When Cu substituting for Te (6-fold site) in Te4O9 (R-3) (1 in 8) is calculated with HLE17, the net spin moment of the cell is 1 μB and the largest spin moment on one atom is 0.143 μB.
We ran DFT-PBEsol on a Sc atom occupying a Mo lattice site (ScMo) in wolframite-type magnesium molybdate (P2/c) (1 out of 4) and found that its net spin moment of the cell is 3 μB and its largest spin moment on one atom is 0.627 μB.
When a neutral Nb vacancy (VNb) in NbCoGe (F-43m) (supercell of 48 atoms) is calculated with DFT-PBEsol, the net spin moment of the cell is 1 μB and the largest spin moment on one atom is 0.216 μB.
We ran r2SCAN+rVV10 on a Cu atom occupying a Ti lattice site (CuTi) in ramsdellite-type titanium dioxide (1 out of 8) and found that its net spin moment of the cell is 1 μB and its largest spin moment on one atom is 0.471 μB.
We ran DFT-PBEsol on a Pt atom occupying a Ni lattice site (PtNi) in SrNi<sub>2</sub>F<sub>6</sub> (P-31m) (1 out of 6) (remark: doubtful: the cell isn't fully relaxed) and found that its net spin moment of the cell is 8 μB and its largest spin moment on one atom is 1.676 μB.
We ran vdW-DF2 on neutral antisite Bi on the Li sublattice (BiLi) in LiRuBi<sub>2</sub>O<sub>6</sub> (P2<sub>1</sub>/c) (supercell of 40 atoms) (remark: not the ground state; doubtful: the moment doesn't fit the electron count, so bands are partly filled on this k-mesh) and found that its net spin moment of the cell is 9.774 μB and its largest spin moment on one atom is 1.598 μB.
We ran DFT-PBEsol on a vanadium atom occupying a Si lattice site in SiGeO<sub>4</sub> (Cmmm) (1 out of 4) and found that its net spin moment of the cell is 1 μB and its largest spin moment on one atom is 0.960 μB.
We ran LDA+U on an Ir atom occupying a Ti lattice site (IrTi) in geikielite (magnesium titanate) (R-3) (1 out of 8) and found that its net spin moment of the cell is 1 μB and its largest spin moment on one atom is 0.581 μB.
When a Nb atom occupying a Si lattice site (NbSi) (site 1 of 2) in silica (C2/c) (1 out of 18) is calculated with PBEsol+SOC, the net spin moment of the cell is 1 μB, the largest spin moment on one atom is 0.685 μB and the largest orbital moment on one atom, in size is 0.037 μB.
We ran DFT-PBEsol on a neutral Ca interstitial in CaPdO3 (P6322) (30-atom cell) and found that its net spin moment of the cell is 1.999 μB and its largest spin moment on one atom is 0.335 μB.
We ran DFT-PBEsol on Mn substituting for Fe (4-fold site) in UFe2P2 (P4/nmm) (25% Mn) and found that its net spin moment of the cell is 0.000 μB and its largest spin moment on one atom is 0.000 μB.
When a neutral Cr-on-Pd antisite (site 2 of 5) in CrPd14Ga (P4/mmm) (32-atom cell) is calculated with v2-sregTM (remark: doubtful), the net spin moment of the cell is 9.376 μB.